Calculations on ZnSiP2 in Ama2, no. 40 with revPBE yield a total energy with respect to the I-42d-ordered phase of 69.86 meV atom⁻¹.
Calculations on MgCdSe2 in Aem2, no. 39 with PET-OMat-S (machine-learned potential) yield a total energy with respect to the I-42d-ordered phase of 0.243 meV atom⁻¹.
With GGA-PBEsol, we obtain for CuInSe2 in Amm2, no. 38 a total energy with respect to the I-42d-ordered phase of 60.95 meV atom⁻¹.
Calculations on In2PAs in Ama2, no. 40 with PBE+D3 (remark: doubtful: it includes the strain energy of another functional's geometry) yield a total energy with respect to the I-42d-ordered phase of 3.409 meV atom⁻¹.
With PET-OMAD-S (machine-learned potential), we obtain for AgGaS2 in Pmn21, no. 31 a total energy with respect to the I-42d-ordered phase of 93.41 meV atom⁻¹.
Calculations on AgGaTe2 in Ama2, no. 40 with PET-OMat-S (machine-learned potential) yield a total energy with respect to the I-42d-ordered phase of 42.98 meV atom⁻¹.
Calculations on AgInS2 in Ama2, no. 40 with revTPSS (remark: doubtful: it includes the strain energy of another functional's geometry) yield a total energy with respect to the I-42d-ordered phase of 46.22 meV atom⁻¹.
Calculations on CuAu-ordered CuGaSe2 with GGA-PBE yield a total energy with respect to the I-42d-ordered phase of 10.76 meV atom⁻¹.
With revPBE, we obtain for LiGaSe2 in Cm (remark: doubtful: it includes the strain energy of another functional's geometry) a total energy with respect to the I-42d-ordered phase of 101.6 meV atom⁻¹.
Calculations on CuGaS2 in Pmm2, no. 25 with GGA-PBEsol yield a total energy with respect to the I-42d-ordered phase of 9.062 meV atom⁻¹.